1. tetragonal LaNNiP in P4/nmm: r2SCAN interband ε2 (0.5 eV) 9.9, interband ε2 (0.75 eV) 16, interband ε2 (1 eV) 7.6, interband ε2 (1.25 eV) 4.2, interband ε2 (1.5 eV) 7.6, interband ε2 (2 eV) 5.0